Calculations on a (1 1 -1) slab of Hf2Ta4Rh7Sb7 (hafnium tantalum rhodium antimonide) [P1, no. 1] with r²SCAN (remark: may be polar) yield a surface energy σ of 1.8 J m-2. With r²SCAN, we obtain for the (001) surface of BaIr2C [P4/mmm] a surface energy σ of 0.8 J m-2. Calculations on Al4SnO8 (aluminum tin oxide) [C2/m, no. 12] with r²SCAN yield an E_form of -2.8 eV per atom. With r2SCAN+rVV10, we obtain for KGaSe2 [C2/c] a B_0 of 30 GPa.